DFT results

Calculations on the gas-phase ligand exchange Ir(hfac)(CO)2 + SiH3N(CH3)2 → Ir(N(CH3)2)(CO)2 + SiH3OC(CF3)(CHC(CF3)(O)) (hfac: hexafluoroacetylacetonate) with ωB97M-V//ωB97X-D3(BJ) (remark: not checked against measurements; the saddle lies below the separated products; a far lower saddle may exist) yield an activation enthalpy ΔH‡ at 298 K for the singlet pathway from isolated reactants of 43.0 kJ/mol.
With PW6B95-D3(BJ)//ωB97X-D3(BJ), we obtain for the gas-phase protolysis Pt(CH3)2(CO)2 + HCOOH → Pt(HCOO)(CH3)(CO)2 + CH4 (remark: the same calculation in ωB97M-V missed its lab check on activation energies) an activation enthalpy ΔH‡ at 298 K for the singlet pathway from isolated reactants of 108.9 kJ/mol.
With PBE0-D3(BJ)//ωB97X-D3(BJ), we obtain for the gas-phase formation of SiCl3OC(CH3)(O) and HCl from SiCl4 and CH3C(O)OH by protonolysis (remark: the same calculation in ωB97M-V missed its lab check on activation energies; part of the path wasn't followed, so the barrier may be higher) an activation enthalpy ΔH‡ at 298 K for the singlet pathway from isolated reactants of 50.3 kJ/mol.
With r2SCAN-D4//ωB97X-D3(BJ), we obtain for the gas-phase formation of Ti(CH3O)3I and HI from Ti(CH3O)2I2 and CH3OH by protonolysis (remark: the same calculation in ωB97M-V missed its lab check on activation energies; the saddle lies below the separated products) an activation enthalpy ΔH‡ at 298 K for the singlet pathway from isolated reactants of -16.5 kJ/mol.